Computed values

## otherwise H-covered Si(001)-2×1, reaction SiH3CH3(g) → SiH3* + CH3* (dissociative adsorption; SiH3 goes to the Ge atom and CH3 to the Si atom) at the two atoms of one dimer (bare Si and bare Ge), 2.36 nm² cell
rev-vdW-DF2//r2SCAN+rVV10 results
remark: not checked against measurements
binding energy before reaction (negative if bound): -0.51 eV
energy of the product relative to the separated reactants: -1.93 eV

## Si(100)-(2×1), with one F on each dimer atom, etch step (*Si)2(*SiF)SiF + HF(g) → (*Si)(*SiF)SiF2 + *SiH (HF breaking the Si-Si back bond; biaxially strained by -2%), 1.14 nm² cell
RPBE//r2SCAN+rVV10 results
remark: not checked against measurements
binding energy of the reactant to the surface (negative if bound): 0.04 eV
E(product) − E(separated reactants): -0.19 eV

## hydroxylated (101) surface of α-cristobalite SiO2, 4.9 OH nm⁻², all single silanols, reaction O-H* + SiH3(NSi2H6) → O-SiH3* + disilazane (first ligand exchange), A = 1.63 nm² per surface cell
r2SCAN+rVV10 results
remark: not checked against measurements
binding energy before reaction (negative if bound): -0.51 eV
E_rxn (separated products vs. separated reactants): -0.48 eV
pre-desorption reaction energy, from separated reactants to adsorbed products: -0.92 eV
ΔE_des of the gaseous product: 0.44 eV

## Pt(111) clean surface, reaction SiMe3(NMe2) → SiMe3* + NMe2* (dissociative adsorption), A = 1.07 nm² per surface cell
rev-vdW-DF2//r2SCAN+rVV10 results
remark: not checked against measurements; its electronic state is in doubt
binding energy before reaction (negative if bound): -1.20 eV
energy of the product relative to the separated reactants: -0.99 eV
reaction energy at the most stable site found, from separated reactants to product: -1.43 eV

## H-terminated Ge(110) except at the reaction site, reaction H2Se(g) → SeH* + H* (dissociative adsorption) at two bonded surface atoms (bare Ge and bare Ge), A = 1.36 nm² per surface cell
HSE06-D3(BJ)//r2SCAN+rVV10 with a ωB97M-V cluster correction results
remark: not checked against measurements
binding energy before reaction (negative if bound): -0.78 eV
energy of the product relative to the separated reactants: -2.14 eV

## otherwise H-covered 4H-SiC(000-1), reaction SiH3CH3(g) → SiH2CH3* + H* (dissociative adsorption) at two neighbouring top atoms (bare C and bare C), 0.98 nm² cell
rev-vdW-DF2//r2SCAN+rVV10 results
remark: not checked against measurements
binding energy before reaction (negative if bound): -0.34 eV
energy of the product relative to the separated reactants: -4.34 eV

## am-Al2O3 with 7.2 F per nm² of surface, ligand transfer F* + AlH(CH3)2 → H* + AlF(CH3)2, which hands H to a top Al atom (originally bonded to 2 O and 2 F), surface area of 1.11 nm² per cell
r2SCAN+rVV10 results
remark: not checked against measurements; one patch of a glass that a learned potential made; the surface is metastable, as it has a lower form
initial-state adsorption energy E_ads (negative values indicate binding): -1.87 eV
reaction energy at infinite separation of both reactants and products: -0.14 eV

## β-Si3N4(0001) with 6.0 NH2 and 6.0 NH per nm², etch step (*N)2SiF2 + H2S(g) → (*N)SiF2(SH) + *NH (H2S breaking the Si-N back bond; once the site has reacted with 1 HF; the site also has a dative bond to *NH2), 1.50 nm² cell
rev-vdW-DF2//r2SCAN+rVV10 results
remark: not checked against measurements
binding energy of the reactant to the surface (negative if bound): -0.38 eV
E(product) − E(separated reactants): 0.07 eV